## Tl2CdSnSe4 (I-42m)
r2SCAN, of the electrons alone, at long wavelengths results
optical birefringence: 0.121
optical index n: 2.913

## PbGa2SiS6 (P1)
r2SCAN, of the electrons alone, at long wavelengths results
optical birefringence: 0.167
optical index n: 2.445